Computed values

MS1 run on NaGaSiO4 (I-4) finished: mean electron effective mass = 0.46 m_e
DFT-PBEsol run on YFeB2O6 (R-3) (remark: not the ground state) finished: mean electron effective mass = 2.90 m_e
r2SCAN+rVV10+SOC run on Ba3SeTe2 (Immm) (remark: doubtful) finished: mean electron effective mass = 0.39 m_e
DFT-r2SCAN run on LiAgPb2Cl6 (R3) finished: mean electron effective mass = 1.41 m_e
DFT-r2SCAN run on lithium tantalum telluride Li3TaTe4 (P-43m) finished: mean electron effective mass = 1.31 m_e
DFT-PBEsol run on strontium aluminum vanadium oxide Sr2AlVO6 (Fm-3m) (remark: doubtful) finished: mean electron effective mass = 1.18 m_e
TASK run on Sr4ZnCdP2As2 (Pm) (remark: doubtful) finished: mean electron effective mass = 0.64 m_e
DFT-r2SCAN run on Cd3HgSTe3 (Pm) finished: mean electron effective mass = 0.07 m_e
DFT (LDA) run on Al4N3P (Pm) finished: mean electron effective mass = 0.26 m_e
DFT-HSE06 run on TiSn3S5Se3 (P3m1) finished: mean electron effective mass = 0.51 m_e
r2SCAN-L run on magnesium cadmium zinc selenide Mg2CdZnSe4 (Amm2) finished: mean electron effective mass = 0.17 m_e
DFT-PBEsol run on Au3NbSe2Te2 (Cmm2) finished: mean electron effective mass = 0.29 m_e